Simulation summary

[HSE] ordered In0.875Ga0.125P0.875As0.125 (#6), neutral point defect V(In) (site 6 of 7), simulation box of 32 atoms: theoretical gap between the highest occupied and lowest unoccupied levels = 0.000 eV
[LDA] ordered In0.125Ga0.875P0.625As0.375 (#6), neutral point defect O(i), simulation box of 32 atoms: theoretical largest energy gap near the Fermi level = 0.801 eV, theoretical gap between the highest occupied and lowest unoccupied levels = 0.801 eV
[HSE] SrCu3Ge2 (C2/m), (110) surface, 11.6 Å film: N(E) within ~0.2 eV of EF = 0.349 states/eV per atom
[r2SCAN+rVV10] SiO2 (#122), point defect Bi(Si), 1 out of 16: total magnetization of the cell = 1 μ_B, largest single-site spin moment (m_max) = 0.172 μ_B
[SG4] Y2ZnIn, thin (110)-oriented layer, film thickness ~10 Å: N(E) within ~0.2 eV of EF = 0.985 states/eV per atom
[DD-PBE0] Mg2CdZnO4 (P-4m2): theoretical largest energy gap near the Fermi level = 3.800 eV, theoretical gap between the highest occupied and lowest unoccupied levels = 3.800 eV
[HSEsol] TiNi2ZnAl4 (I4/mmm), Mo substituting for Ti, 1 in 4: N(E) within ~0.4 eV of EF = 0.245 states/eV per atom
[LDA] La5Si2Sb (Fmmm): N(E) within ~0.4 eV of EF = 1.130 states/eV per atom
[GGA-PBEsol] Mg2ZnAl3Sb3Te3 (#8): CBM effective mass = 0.10 m_e
[r²SCAN] BaRh2GaAs (I4mm), (100) surface, 6.3 Å film: γ_surf = 1.2 J/m²
[MVS] L21 Co2FeAl, point defect Ge(Fe), 1 out of 8: N(E) within ~0.4 eV of EF = 0.529 states/eV per atom, spin polarization around the Fermi energy = -30.65 %, total magnetization of the cell = 38.58 μ_B, largest single-site spin moment (m_max) = 2.995 μ_B
[r²SCAN] TiMo3Se8 (#25), neutral point defect Ti(Mo) (site 3 of 3), simulation box of 48 atoms: N(E) within ~0.4 eV of EF = 0.434 states/eV per atom
[HSE] simple cubic Po: N(E) within ~0.2 eV of EF = 0.523 states/eV per atom, average Fermi velocity = 17.92 10⁵ m/s
[r²SCAN] layered perovskite Sr2RuO4 (I4/mmm), Rh substituting for Ru, 1 in 5: unit-cell parameter a = 3.902 Å, length of lattice vector c = 12.63 Å, doped-site bond distance d_avg, averaged over the 6 nearest neighbours = 2.011 Å, ΔV_atom/V_atom = 1.364 %
[HSE] MnPt2Cu6 (001) (#12), 11.1 Å thin film (remark: not the ground state): work function = 4.8 eV
[r²SCAN] La2Sb (P4/nmm), (101) surface, 8.2 Å film: work function = 2.3 eV